First-principles data

Formula, Space group, Method, C44 [GPa], Poisson's ratio (Voigt–Reuss–Hill average), Empirically estimated Vickers hardness [GPa]
In6AlAs6Sb, R3m, SevenNet-l3i5 (machine-learned potential), 18.55, 0.314, 3.113